{"compound": "MgCuAgHfTe4", "space_group": "No. 82", "method": "optB86b-vdW", "remark": "doubtful: it includes the strain energy of another functional's geometry", "ΔE_mix vs. I-42m MgCu2HfTe4 and I-42m MgAg2HfTe4 [meV per atom]": -2.530}